compound; space group; theory; remark; enthalpy of formation [eV atom⁻¹]
rhombohedral Au2GeSb; R-3m, #166; r2SCAN+SOC; doubtful: it includes the strain energy of another functional's geometry; 0.1